DFT results

dangling bond of Si3≡C• type near the SiO2/4H-SiC(1-100) interface, 0.2 Å into the 4H-SiC from interface 1, total charge 0, reaction: C• + H2 → C-H + H
functional: RPBE
remark: one path at one site in one model; the same calculation in HSE06 missed its lab check
energy barrier from the initial state to the transition state: 0.61 eV
reverse barrier: 0.44 eV
reaction energy, ΔE: 0.17 eV

a Si dangling bond (backed by three O) near the interface of SiO2 on Si(001) (model 2), 2.6 Å into the amorphous SiO2 from interface 1, total charge 0, reaction: Si-H + H2O → Si-OH + H2
functional: RPBE
remark: one path at one site in one model; not checked against measurements
energy barrier from the initial state to the transition state: 2.16 eV